Simulation summary

When ordered InSb0.75As0.25 [P-43m] is calculated with GGA-PBE, the shear modulus (Hill average) is 19.51 GPa, the Young's modulus (Hill average) is 50.19 GPa, the elastic constant C11 is 57.03 GPa, the elastic constant C12 is 30.24 GPa, the elastic constant C44 is 25.10 GPa and the Poisson's ratio (Hill average) is 0.286.
We ran r2SCAN meta-GGA on CsRbH2 [P4/mmm] and found that its lowest optical phonon at the zone centre (negative if imaginary) is 32.52 cm⁻¹.
We ran GGA-PBEsol on ordered InAs0.5P0.5 [P-4m2] (remark: without LO-TO splitting) and found that its highest zone-center phonon frequency is 299 cm-1.
When GeYSb3Te7 [P3m1] is calculated with HSEsol, the computed smallest direct gap is 0.637 eV.
When Sb2AlNP2 [P3m1] is calculated with GGA-PBEsol, the lowest optical phonon at the zone centre (negative if imaginary) is 31.73 cm⁻¹.
When perovskite mercury titanate [R-3c] is calculated with GGA-PBEsol, the computed band gap is 1.4 eV.
When a sheet of Pd2TeSeS2 (+2% biaxial strain in its plane) is calculated with GGA-PBE, the mean distance to the nearest neighbour is 2.363 Å, the height between the outermost atoms is 1.493 Å, the shortest distance from Se to its first shell of neighbours is 2.309 Å and the longest distance from Se to its first shell of neighbours is 2.486 Å.
When Y3Fe2Ga9 [C2/m] is calculated with GGA-PBE, the largest spin moment on one atom is 1.730 μB.